tetragonal SrMgZnGa2 [No. 119], +0.75% biaxial strain in the (110) plane | rev-vdW-DF2 | density of states within about 0.2 eV of the Fermi energy: 0.439 states/eV per atom | strain energy E_s: 0.670 meV/atom | mean biaxial stress (tension positive): 0.691 GPa
HfIrRhSn [I-4m2] | vdW-DF-cx | density of states within about 0.2 eV of the Fermi energy: 0.427 states/eV per atom | avg. Fermi velocity v_F: 2.479 10⁵ m/s